Simulation summary

monoclinic In3AlP2As2 (space group #8) | DFT-PBEsol | average In-site bond length (4 nearest neighbors): 2.576 Å
tetragonal PbSnZr2O6 (space group #123) | DFT-PBE | heat of formation: -2.4 eV/atom